DFT results

According to PBEsol, the (11-20) surface plane of ZnSiCS (space group R3m, No. 160) (4.9 Å slab) has a mean distance to the nearest neighbour of 1.949 Å, a distance between the film's outermost nuclei of 4.114 Å and a shortest distance between two atoms of 1.790 Å.